According to PBEsol, the neutral V_Cl defect in trigonal Cl₆KNiRh (space group P312, trigonal) (27-atom host supercell) has a total magnetic moment per cell of 5 μB and a largest single-site spin moment (m_max) of 1.411 μB.
According to r2SCAN+D3(BJ), the Se_Cu defect in delafossite CuO₂Sc (space group R3̄m, rhombohedral) (1 out of 7) has a total magnetic moment per cell of 1 μB and a largest single-site spin moment (m_max) of 0.178 μB.
At the HSE06 level, the neutral V_Co defect in monoclinic Ac₂CoCuO₆ (space group C2/m, monoclinic) (40-atom host supercell) (remark: doubtful) shows a total magnetic moment per cell of 7 μB.
According to rVV10, the neutral V_Te defect (next to 6 Bi) in rhombohedral Bi₂Ge₂S₂Te₃ (space group R3m, rhombohedral) (36-atom host supercell) (remark: doubtful) has a total magnetic moment per cell of 0.148 μB and a largest single-site spin moment (m_max) of 0.036 μB.
According to PBEsol, the Sr_Sc defect in tetragonal Ba₂O₅Sc₂ (space group P4/mmm, tetragonal) (1 out of 8) has a total magnetic moment per cell of 0.993 μB and a largest single-site spin moment (m_max) of 0.156 μB.
At the BEEF-vdW level, the Si_P defect in rhombohedral BaNi₂O₈P₂ (space group R3̄, rhombohedral) (1 out of 8) (remark: not the ground state) shows a total magnetic moment per cell of 15 μB and a largest single-site spin moment (m_max) of 1.589 μB.
According to HSE06+D3(BJ), neutral antisite vanadium on the Se sublattice (site 2 of 3) in monoclinic Mo₃S₅Se₃V (space group Pm, monoclinic) (24-atom host supercell) (remark: doubtful) has a total magnetic moment per cell of 1 μB and a largest single-site spin moment (m_max) of 2.289 μB.
According to LDA, the Se_Br defect in monoclinic As₇BrCuPS₇ (space group P2₁/c, monoclinic) (1 out of 4) (remark: doubtful) has a total magnetic moment per cell of 0.425 μB and a largest single-site spin moment (m_max) of 0.089 μB.